La2O3(0001) (hexagonal, hydroxylated, 10.0 OH/nm²), reaction [C4H9S]* + Hf(NMe2)4 → NMe2* + [C4H9S]Hf(NMe2)3 (Hf(NMe2)4 = tetrakis(dimethylamido)hafnium) at a full inhibitor layer of butanethiol (bound by BuSH + OH* → C4H9S* + H2O; 5.8 per nm²), less one molecule per cell,, at a gas pressure of 10 Pa, in a 1.20 nm² simulation cell | transition-state theory on ωB97M-V//r²SCAN+rVV10 (remark: not checked against measurements; from a constrained structure, not a true saddle; other bonds change too; the final products' energy is unknown; the slab has a lower form; the surface has many forms, and lower ones may exist; with estimated vibrations) | log10 of the site-normalised net rate (s⁻¹) at 150 °C, parallel reactions not considered -45.8 | log10 of the site-normalised net rate (s⁻¹) at 250 °C, parallel reactions not considered -38.6 | log10 of the site-normalised net rate (s⁻¹) at 350 °C, parallel reactions not considered -33.7
clean (110) surface of tungsten, reaction HfI4 → HfI4* (between the inhibitors) at a full inhibitor layer of (dimethylamino)trimethylsilane (bound by SiMe3(NMe2) → SiC5H14N* + ½ H2; 2.0 per nm²), at a gas pressure of 10 Pa, in a 1.48 nm² simulation cell | transition-state theory on optB88-vdW//r²SCAN+rVV10 (remark: not checked against measurements; from a constrained structure, not a true saddle; other bonds change too; the inhibitors move aside, over an unknown barrier; the top may be a constrained point on the way into the layer; with estimated vibrations) | log10 of the site-normalised net rate (s⁻¹) at 250 °C, parallel reactions not considered 2.3 | log10 of the site-normalised net rate (s⁻¹) at 350 °C, parallel reactions not considered 1.7